| formula | space group | case | theory | result |
|---|---|---|---|---|
| Au4InGa2 | R-3m | (10-11) surface, 10.9 Å film | GGA-PBEsol | surface energy 0.63 J/m² |
| AlGa₂S₃ | #8 | - | HSE06+D3(BJ) | calculated band gap 2.70 eV |
| LaYSn2Sb2O12 | P31m | - | GGA-PBEsol | energy of formation -2.22 eV per atom |
| Hg2Zn3Te5 | Cm | (010) surface, 6.6 Å film | HSEsol | calculated band gap 1.98 eV |
| Li₃ClI₂ | #44 | (100) slab, 6.4 Å thin film | HSE12s | calculated smallest direct gap 5.437 eV |
| Pd₅S₂ | #15 | (001) slab, 8.0 Å thin film | GGA-PBEsol | work function 5.21 eV |
| Ba₄Sr₂Ca₃ | #12 | (010) slab, 4.7 Å thin film | r²SCAN | work function 2.36 eV |
| La₃SeO₃ | #148 | neutral missing Se atom, 28-atom cell, μi = μi(pure element) | r²SCAN+D4 | defect formation energy 5.09 eV |